Simulation summary

## LiLuNiGe (F$\bar{4}$3m, no. 216)
optB86b-vdW results
C44: 66.06 GPa
Poisson's ratio (Hill): 0.259
longitudinal wave speed c$_{L}$ in a polycrystal: 4.455 km s⁻¹
polycrystalline shear wave velocity: 2.541 km s⁻¹
elastic Debye temperature θ$_{D}$: 342.4 K

## C$_{4}$Se$_{6}$ (P2$_{1}$/c, no. 14)
MGGAC results
calculated band gap: 1.54 eV

## Co2NiIr2Al5 (P-1), C2/m order
HSE06 results
remark: doubtful: it includes the strain energy of another functional's geometry
energy relative to the ordered Cm structure: -4.900 meV atom⁻¹

## pyrite-type SiN$_{2}$, +2.4% uniaxial strain along [001]
GFN1-xTB (tight binding) results
calculated smallest valence-to-conduction band gap at the same k-point: 6.876 eV

## NbPd$_{7}$ (Fm$\bar{3}$m, no. 225), at 3 GPa
r2SCAN results
a-axis length: 7.819 Å
volumetric mass density: 11.64 g/cm3
average distance from each atom to its closest neighbor: 2.764 Å
Nb-site bond length averaged over the 12 nearest neighbours: 2.764 Å

## Zr$_{3}$CrAl$_{2}$C$_{2}$ (P3m1, no. 156), on the lattice of Ta3CrAl2C2
HSE06 results
calculated band gap: 0.00 eV

## C$_{5}$H$_{4}$N$_{2}$O$_{3}$Se$_{2}$ (P$\bar{1}$, no. 2)
r²SCAN0 results
calculated band gap: 4.01 eV

## IrRh$_{2}$Fe$_{3}$Pt$_{2}$ (Fmmm, no. 69)
PBEsol results
volumetric mass density: 14.82 g/cm3
average distance from each atom to its closest neighbor: 2.659 Å
a-axis length: 7.495 Å
lattice parameter b: 7.547 Å
lattice parameter c: 7.571 Å
Pt-site bond length averaged over the 12 nearest neighbours: 2.665 Å